{"compound": "NbWP2Cl2", "space_group": "P-6m2", "method": "LDA", "remark": "doubtful: the k-mesh, or the interpolation on it, may be too coarse", "density of electronic states g(E) within roughly 0.2 eV on either side of the Fermi level [states/eV per atom]": 0.548}
{"compound": "Mn2Fe5", "space_group": "R-3m", "method": "MACE-MPA-0 (machine-learned potential)", "G_Hill [GPa]": 61.93, "E_Hill [GPa]": 146.5, "C11 [GPa]": 216.1, "C12 [GPa]": 45.96, "C13 [GPa]": -12.22, "C33 [GPa]": 221.3}
{"compound": "WNBr", "space_group": "P6̄m2", "method": "HSE06", "calculated VBM–CBM gap [eV]": 0.0}
{"compound": "SnO₂", "system": "two-dimensional crystal", "method": "HSE06@PBE", "calculated direct gap E_g,dir [eV]": 4.897}